First-principles data

Li14P2N6O3 [P-3, no. 147], (0001) in-plane biaxial strain of +2.4% | HSE06@PBE | computed band gap Eg: 4.91 eV